Simulation summary

amorphous HfO2 with 6.7 OH per nm², reaction [C7H8N]* + HfCl4 → Cl* + [C7H8N]HfCl3 at a full inhibitor layer of p-toluidine (bound by toluidine + OH* → C7H8N* + H2O; 4.2 per nm²), 1.19 nm² cell by ωB97M-V//r2SCAN+rVV10 (remark: not checked against measurements; one patch of a glass that a learned potential made) -> E(adsorbed products) − E(separated reactants) -0.25 eV, reaction energy including product desorption, relative to the separated reactants 0.76 eV
bare (100) face of TiN, reaction [C6H6N]* + GaMe3 → Me* + [C6H6N]GaMe2 (GaMe3 = trimethylgallium) at a full inhibitor layer of aniline (bound by aniline → C6H6N* + ½ H2; 4.5 per nm²), less one molecule per cell,, in-plane cell area 1.78 nm², pressure of the gas 10 Pa by transition-state theory on r2SCAN+rVV10 (remark: not checked against measurements; with estimated vibrations) -> log10 of the desorption rate constant of the gaseous product in s⁻¹ at 250 °C 7.2, log10 of the probability of reaction per gas-surface collision at 250 °C -12.5
a-SiO2 (4.1 OH/nm²), tricarbonyl(trimethylenemethane)ruthenium adsorbed on a full inhibitor layer of (dimethylamino)dimethyl(octyl)silane (bound by SiMe2(nOct)(NMe2) + H* → SiC10H23* + C2H7N; 2.8 per nm²), 1.45 nm² surface unit cell by r2SCAN+rVV10 (remark: not checked against measurements; one patch of a glass that a learned potential made; the slab has a lower form) -> molecular adsorption energy (negative if bound) -0.75 eV
bare Ru(0001), trihydrido(trimethylamine)aluminium adsorbed on a full inhibitor layer of butanethiol (bound by BuSH → C4H9S* + ½ H2; 5.7 per nm²), less one molecule per cell,, 1.57 nm² cell by r2SCAN+rVV10 -> minimum molecule–inhibitor H–H distance 2.20 Å, height of the precursor's Al relative to the undisturbed layer's topmost non-H atom 1.2 Å, Bader charge of the adsorbate 0.02 e
bare W(110) surface, reaction MoCp2H2 → MoH(C5H5)2* + H* (MoCp2H2 = bis(cyclopentadienyl)dihydridomolybdenum) at a full inhibitor layer of aniline (bound by aniline → C6H6N* + ½ H2; 2.7 per nm²), less one molecule per cell,, in-plane cell area 1.48 nm², pressure of the gas 10 Pa by transition-state theory on rev-vdW-DF2//r2SCAN+rVV10 (remark: not checked against measurements; assumes that the H is carried off; from a constrained structure, not a true saddle; other bonds change too; with estimated vibrations) -> log10(r_net / s⁻¹) per site at 150 °C, competing reactions neglected 4.2, log10(r_net / s⁻¹) per site at 250 °C, competing reactions neglected 4.2, log10(r_net / s⁻¹) per site at 350 °C, competing reactions neglected 4.1